crystal & space group & method & enthalpy of formation [eV atom⁻¹] \\
\hline
Ag₂GeO₃ (silver metagermanate) & Cmc2₁ & r2SCAN & -0.94 \\
ruthenium gallium arsenide (Ru₄Ga₃As₃) & C222 & r2SCAN+rVV10 & -0.34 \\